Calculated properties

* PbCd4Zr5B8 [P-6m2]: DFT (r2SCAN) density ρ 7.58 g cm⁻³, cohesive energy E_c 5.43 eV per atom, N(E_F) 0.263 per eV per atom
* ordered Hg0.5Cd0.25Zn0.25Te [I-42m], (110) face: r2SCAN+rVV10 γ_surf 0.33 J/m2
* WO2F [P4/mmm]: DFT (r2SCAN) compression modulus 206 GPa
* MoGaAl [Cmcm], (010) surface: DFT (r2SCAN) work function 4.38 eV